formula	system	method	Zn-I distance (bond that the reaction forms) [Å]	Zn-I Mayer bond order (bond that the reaction forms)
intermediate species in the vapor-phase ligand exchange of CuI with Zn(C2H5)2 producing Cu(C2H5) and Zn(C2H5)I	singlet, with both the old and the new bonds, off the path	ωB97X-D3(BJ)	2.92	0.34